Simulation summary

At the r2SCAN+rVV10 level, the reaction RuCp2 → C10H9Ru* + H* (by C-H scission; RuCp2 = bis(cyclopentadienyl)ruthenium) at a full inhibitor layer of ethanol (bound by EtOH → C2H5O* + ½ H2; 5.7 per nm²), less one molecule per cell, on bare Ru(0001) slab (1.57 nm² supercell) (remark: not checked against measurements; the inhibitors move aside, over an unknown barrier) shows a reaction energy from the separated reactants to the adsorbed products of -0.41 eV. At the r2SCAN+rVV10//rev-vdW-DF2 level, the reaction Mo(N(CH3)2)4* + O* → Mo(CH3NCH2)(N(CH3)2)3* + OH* on Mo(110) (remark: this method puts whole depositions too far uphill) shows a reaction energy with each species adsorbed separately of -0.13 eV.